Calculations on an In atom (bonded to 4 O; to 5 O without the defect; 3.78 Å from the defect) at an O vacancy holding one H (charge -1; as H on metal; the missing O was bonded to 1 In, 1 Ga and 2 Zn; nearest metals Ga at 1.7 Å, Zn at 1.9 Å, In at 2.4 Å, Zn at 2.5 Å and Ga at 3.5 Å) in InGaZnO4 quenched into the amorphous state at 3 K ps⁻¹ with HSE06 on r²SCAN geometries (remark: such values missed their lab check, which had only other elements; a learned potential made the glass; it may ionize in a larger cell; metals trap two of the electrons, and in HSE06 such forms are almost never as stable as charge +1) yield a ¹¹⁵In NQCC (C_Q) of 200 MHz.